First-principles data

Compound, System, Method, Remark, "Log10 of the equilibrium fractional coverage by the intact molecule, ignoring reactions (250 °C)"
OH-terminated amorphous HfO₂ (6.7 OH nm⁻²), "HfCl4 adsorbed on a full inhibitor layer of butyl(dimethylamino)dimethylsilane (bound by SiMe2(nBu)(NMe2) + H* → SiC6H15* + C2H7N; 2.5 per nm²), in-plane cell area 1.19 nm², pressure of the gas 10 Pa", transition-state theory on HSE06-D3(BJ)//r²SCAN+rVV10, not checked against measurements; one patch of a glass that a learned potential made; with estimated vibrations, -7.3